Crystal	Symmetry	Method	Bulk modulus B0 [GPa]	measured
Sn2Si2GeC3	Cm	PET-MAD-S 1.6 (machine-learned potential)	101	-
rock-salt silver chloride	Fm-3m	PET-OMAD-S (machine-learned potential)	53	bulk modulus 44.1 GPa
P4Se5S	Cm	PBE+D3(BJ)	30	-
Pb4In3MgNa8	P-6m2	PET-OMAD-S (machine-learned potential)	20	-
L10 AuPd	P4/mmm	DFT-PBE	155	-
AlGa2In2P5	R3m	PET-OMat-S+D3(BJ) (machine-learned potential)	75	-
Zr6ScMgSi8	C2	PET-OMAD-S (machine-learned potential)	121	-
cobalt	Fm-3m	EAM (force field)	176	bulk modulus 187 GPa (fcc)